Simulation summary

| compound | space group | functional | remark | lowest photon energy with direct absorption coefficient α_dir ≥ 1 μm⁻¹ [eV] | computed absorption threshold measured from the band-gap energy [eV] | lowest photon energy with direct absorption coefficient α_dir ≥ 10 μm⁻¹ [eV] | direct optical absorption coefficient α at λ = 589 nm [per μm] | ideal solar cell efficiency for a 0.5 μm thick absorber with direct absorption only [%] |
|---|---|---|---|---|---|---|---|---|
| C10H7F3N2O2 | P2_1, monoclinic | r2SCAN+rVV10 shifted to the HSE06 gap | - | 4.08 | 0.21 | 5.84 | 0.00 | 0.0 |
| Na6MgO4 | P6_3mc, hexagonal | r2SCAN shifted to the HSE06 gap | - | 3.80 | 0.04 | 4.24 | 0.00 | 0.3 |
| C6H4CuN6O4 | C2/m, monoclinic | r2SCAN+rVV10 shifted to the HSE06 gap | - | 3.72 | 0.03 | 3.72 | 0.00 | 0.4 |
| Ce(IO3)3 | P2_1/c, monoclinic | r2SCAN shifted to the HSE06 gap | - | 3.22 | 0.07 | 6.43 | 0.00 | 1.9 |
| BaSbO(BO3) | Pnma, orthorhombic | r2SCAN shifted to the HSE06 gap | - | 5.00 | 0.17 | 5.07 | 0.00 | 0.0 |
| vlodavetsite (Ca2Al(SO4)2ClF2·4H2O) | - | r2SCAN shifted to the HSE06 gap | - | 7.42 | 0.15 | 8.59 | 0.00 | 0.0 |
| ordered K0.5Li0.5YCl4 | P2/m, monoclinic | r2SCAN+rVV10 shifted to the HSE06 gap | - | 6.25 | 0.72 | 6.44 | 0.00 | 0.0 |
| LiBaVCl6 | P312, trigonal | r2SCAN+U+rVV10 shifted to the HSE06 gap | - | 3.15 | 0.27 | 4.56 | 0.00 | 1.5 |
| TlCeMo2O8 | P-3m1, trigonal | r2SCAN+U shifted to the HSE06 gap | - | 5.87 | 2.89 | 6.24 | 0.00 | 0.8 |
| CsAsP2O8 | P-3, trigonal | r2SCAN shifted to the HSE06 gap | - | 5.73 | 0.26 | 5.87 | 0.00 | 0.0 |
| C4H6O2N2 | P2_1/c, monoclinic | r2SCAN+rVV10 shifted to the HSE06 gap | - | 6.25 | 0.39 | 6.32 | 0.00 | 0.0 |
| KTaH2Cl8 | P-1, triclinic | r2SCAN+rVV10 shifted to the HSE06 gap | - | 4.15 | 0.09 | 4.26 | 0.00 | 0.0 |
| RbTl2MoF6 | P21/c | r2SCAN+U shifted to the HSE06 gap | - | 3.81 | 0.76 | 5.27 | 0.00 | 0.7 |
| r-BS | - | r2SCAN+rVV10 shifted to the HSE06 gap | - | 4.28 | 1.33 | 4.69 | 0.00 | 0.0 |
| C5H9N2O8Sm | C222_1, orthorhombic | r2SCAN+rVV10 shifted to the HSE06 gap | 4f levels left out | 6.47 | 0.08 | 6.78 | 0.00 | 0.0 |
| KTbMgBr6 | P-31c, trigonal | r2SCAN+rVV10 shifted to the HSE06 gap | 4f levels left out | 5.64 | 0.11 | 5.73 | 0.00 | 0.0 |
| NaSrSmCl6 | P-31c, trigonal | r2SCAN+rVV10 shifted to the HSE06 gap | 4f levels left out | 6.57 | 0.18 | 6.66 | 0.00 | 0.0 |
| Ba2V3O9 | P2_1, monoclinic | r2SCAN+U shifted to the HSE06 gap | - | 4.44 | 1.18 | 4.86 | 0.00 | 0.2 |
| CeI2F | P6_3/mmc, hexagonal | r2SCAN+rVV10 shifted to the HSE06 gap | - | 3.57 | 0.00 | 5.42 | 0.00 | 0.5 |
| SrI2-type CaCl2 | - | r2SCAN shifted to the HSE06 gap | - | 7.16 | 0.06 | 7.41 | 0.00 | 0.0 |
| huntite-type YGa3(BO3)4 | R32 | r2SCAN shifted to the HSE06 gap | - | 7.11 | 0.35 | 7.66 | 0.00 | 0.0 |
| C7H12O10SZn | Cc | r2SCAN+rVV10 shifted to the HSE06 gap | - | 4.29 | 0.00 | 4.32 | 0.00 | 0.0 |
| NaYbCl4 | P2/c, monoclinic | r2SCAN+rVV10 shifted to the HSE06 gap | - | 3.26 | 0.01 | 3.28 | 0.00 | 2.5 |
| ReOF4 | C2/c, monoclinic | r2SCAN+rVV10 shifted to the HSE06 gap | - | 3.26 | 0.19 | 6.66 | 0.00 | 2.1 |